Computed values

With HISS, we obtain for a Si dangling bond (backed by three C) with added Cl near the interface of Al2O3 on 4H-SiC(0001) (0.9 Å into the 4H-SiC from interface 1, the Si face, (0001), of 4H-SiC against Al2O3) (remark: one site in one model; the site was built around H, so may be tight; a lower structure may be missing; the passivant also bonds to other atoms; not checked against measurements) an energy required to remove the Cl atom to a free neutral atom at fixed defect charge 0 of 4.34 eV, an energy gained on binding a free Cl atom with the Fermi level at the top of the 4H-SiC valence band of 2.37 eV, a Cl binding energy Eb (free-atom reference, positive if bound, EF at 4H-SiC midgap) of 4.21 eV and a Cl removal energy referenced to the free atom at EF = Ev + Eg of 4H-SiC (positive if bound) of 3.71 eV.